First-principles data

With RPBE ΔSCF on r2SCAN+rVV10 geometries, we obtain for a surface Ti atom (bonded to 8 Si, and to N of the adsorbate; level with the adsorbate-free surface's top heavy atom) beside intact adsorbed N2H4 on pristine (001) facet of C54-type TiSi₂ (coverage 0.64 per nm²) (remark: its lab check passed, but had no case like this; the thin slab distorts; the surface is metastable, as it has a lower form) a ΔBE(Ti 2p3/2) vs. the substrate peak of 0.58 eV.

With RPBE ΔSCF on r2SCAN+rVV10 geometries, we obtain for a surface Ti atom (bonded to 5 N, and to I of the adsorbate; level with the adsorbate-free surface's top heavy atom; one of 2 alike) beside intact adsorbed SiH2I2 on bare TiN(100) (coverage 0.86 per nm²) (remark: its lab check passed, but had no case like this; partly dissociated, with a bond stretched by over 18%) a ΔBE(Ti 2p3/2) vs. the substrate peak of 0.20 eV.